BaIrRhO6 (P312), +1% uniaxial strain along [0001]; HSE (remark: doubtful); theoretical min. direct gap 0.725 eV
YNiSb (F-43m); revTPSS; theoretical bandgap 0.3 eV
vanadium metal (Im3̄m), [111] axis strained uniaxially by +1.5%; HSE; average vF 5.168 10⁵ m/s
Hf2RuN3 (I4/mmm); SevenNet-l3i5 (machine-learned potential); isotropic shear modulus μ (Hill approximation) 60.84 GPa; Hill-averaged Young's modulus 171.3 GPa; elastic modulus C11 443.7 GPa; elastic modulus C12 238.0 GPa; elastic modulus C13 250.9 GPa; elastic modulus C33 415.1 GPa